DFT results

According to r2SCAN on r2SCAN+rVV10 geometries, the adsorbed product of the step O-H* + ZrCl4 → O-ZrCl3* + HCl on hydroxylated monoclinic HfO2(-111), with 2.3 terminal OH and 2.3 bridging OH per nm² (coverage 0.76 per nm²) (remark: the product may have lower forms) has a change in the vacuum energy level from the adsorbate-free to the adsorbate-covered surface of 0.70 eV. At the r2SCAN on r2SCAN+rVV10 geometries level, reacted hexafluorobutadiene (split into C4F5 (on Si) and F (on Si)) on Si(100)-(2×1), with one OH and one H on each dimer, and every OH on the same side of the row (coverage 0.85 per nm²) (remark: other products may be lower) shows a change in the vacuum energy level from the adsorbate-free to the adsorbate-covered surface of 0.18 eV.